Computed values

## perovskite SrTiO3 with 1 La for Sr and 1 Al for Ti in 4 formula units, lowest arrangement found, (001) film at +1% biaxial strain, space group P1, pseudocubic axes a ≤ b, single domain at 0 K and fixed strain
LDA results
remark: the same calculation in r2SCAN+rVV10 missed its lab check; for one orientation of the dopants; the cell is polar, so this may be a frozen ferroelectric's response; omits the quantum motion that keeps real SrTiO3 non-polar
large-signal out-of-plane permittivity over ±1 MV/cm: 53.0
field-induced polarization perpendicular to the film at 1 MV/cm, for the stiffer field polarity: 4.56 μC cm⁻²
out-of-plane energy storage density at 1 MV/cm (stiffer polarity): 2.27 J/cm³